{"compound": "monoclinic HfO2", "space_group": "P21/c", "system": "Br on O's site, charge -1, on the O site with 3 Hf at 2.04 to 2.14 Å, atom: Br with 4 Hf at 2.49 to 3.09 Å and 10 O at 2.60 to 3.20 Å, part of the defect", "method": "r2SCAN", "net Bader charge on Br in the ground state [e]": -0.59}